First-principles data

Task: estimate the r2SCAN result for the (310) face of RuTaO4 in #109.
Answer: surface energy 1.56 J/m2

Q: What does HSE06 give for La3InSe6 in #18?
A: The calculated least direct gap is 1.42 eV.

Task: estimate the r²SCAN+rVV10 result for InW3Te3 in #176.
Answer: shear modulus 27 GPa and Young's modulus 67 GPa

Q: What does r2SCAN give for CoReN2 in P-6m2?
A: The volume is 10.7 Å³/atom.

Q: What does r2SCAN give for AlV2O4 in #65?
A: The formation energy is -2.71 eV/atom.

Q: What does r2SCAN give for Nd3Ge2Si4N11 in #100?
A: The bulk modulus is 144 GPa.

Task: estimate the r2SCAN result for YRhSn in #189.
Answer: net magnetic moment 0.00 μB/atom

Task: estimate the r2SCAN result for CoPt2Sn3 in #194.
Answer: volume 19.0 Å³/atom